Calculated properties

| Compound | Space group | Case | experimental value | Theory | Remark | Result |
|---|---|---|---|---|---|---|
| (001)-oriented monoclinic AlMnCrSb surface | P2_1 | film thickness 9.9 Å | - | optB88-vdW | doubtful: it includes the strain energy of another functional's geometry | surface energy 0.96 J/m2 |
| HgAlInS2Se2 | C2 | neutral In vacancy, 35-atom cell, from the pure elements | - | DFT (LDA) | doubtful: it includes the strain energy of another functional's geometry | formation energy 3.66 eV |
| cubic CoFe3Ti4 | Im-3m | - | - | DFT-PBE | - | magnetic moment 0.10 μB/atom |
| CuAu-type GaInP2 | - | neutral fluorine interstitial, 32-atom host supercell | - | DFT-PBE | - | largest shift of a host atom 0.111 Å |
| tetragonal PtSe | P4_2/mmc | antimony on the selenium site, substituted fraction x = 1/16 | - | DFT-r2SCAN | - | substitution energy 1.23 eV |
| monoclinic Ga3Se2S | Cm | 2D sheet, number of layers: 1 | - | HSE06@PBE | doubtful | electron affinity 3.55 eV |
| Sr3ZrNb2O9 | P-3m1 | - | - | SevenNet-l3i5 (machine-learned potential) | - | elastic Debye temperature 478.8 K |
| luzonite-type Ga3InN4 | - | - | - | DFT-PBEsol | - | density 6.401 g/cm³; mean distance to the nearest neighbour 1.984 Å; lattice constant a 4.620 Å; mean distance from In to its 4 nearest neighbours 2.116 Å; mean distance from Ga to its 4 nearest neighbours 1.965 Å |
| InGaAl2O6 | Cm | - | - | DFT-PBE | - | formation energy -2.27 eV/atom |
| cubic Pb4TeSe3 | Pm-3m | - | - | PBE0 | doubtful: it includes the strain energy of another functional's geometry | energy of mixing from PbSe and PbTe in the Fm-3m structure 33.22 meV/atom |
| Cd3SeTe2 | C2 | neutral Se vacancy, 24-atom cell | - | DFT-r2SCAN | - | mean outward shift of the defect site's first shell of neighbours 0.050 Å; largest shift of a host atom 1.219 Å |
| Cd2HgS3 | Cmc21 | - | - | DFT-PBE | - | formation energy -0.49 eV/atom |
| (11-20)-oriented rhombohedral In2SiS surface | R3m | film thickness 6.4 Å | - | DFT (LDA) | - | mean distance to the nearest neighbour 2.543 Å; distance between the film's outermost nuclei 5.156 Å; shortest distance between two atoms 2.514 Å |
| (11-20)-oriented WC-type MoN surface | P-6m2 | film thickness 4.3 Å | - | DFT-PBEsol | - | density of states within about 0.2 eV of the Fermi level 0.718 states/eV per atom |
| (11-20)-oriented rhombohedral Al2O3 surface | R3m | film thickness 7.5 Å | Al2O3 (phase not stated): electron affinity 1 eV | DFT-PBEsol | - | electron affinity 3.49 eV |
| monoclinic Ga2AlIn3N6 | Cm | - | - | GFN1-xTB (tight binding) | - | bulk modulus 86 GPa |
| orthorhombic VWS4 | Pmmn | 2D sheet, number of layers: 1 | - | MACE-MPA-0 (machine-learned potential) | doubtful: it includes the strain energy of another functional's geometry | cleavage energy -0.19 J/m2 |
| monoclinic AlBNAs | Cm | - | - | DFT-PBEsol | - | volume 16.6 Å³/atom |
| CoNi3 | I4/mmm | (100) surface, 3.5 Å film | - | DFT-PBEsol | - | magnetic moment 1.00 μB/atom |
| RuIr | P-3m1 | (10-10) surface, 9.4 Å film | - | DFT-r2SCAN | - | density of states within about 0.2 eV of the Fermi level 1.240 states/eV per atom |
| tetragonal WSiO4 | I-4m2 | antimony on the tungsten site, substituted fraction x = 1/4 | - | DFT-r2SCAN | - | calculated widest gap near the Fermi level 1.169 eV; calculated gap between filled and empty levels 0.751 eV |
| rock salt SrS | - | phosphorus on the sulfur site, substituted fraction x = 1/27 | - | r2SCAN+D3(BJ) | - | net spin moment of the cell 1 μB; largest spin moment on one atom 0.547 μB |
| cubic Ni20B6Sn3 | Fm-3m | neutral vacancy on the boron sublattice, 29-atom supercell, elemental reference states | - | DFT-r2SCAN | - | formation energy 1.91 eV |
| (110)-oriented rock salt TiC surface | Fm-3m | film thickness 6.1 Å | work function 3.7 eV ((110) face) | DFT-PBEsol | - | work function 3.72 eV |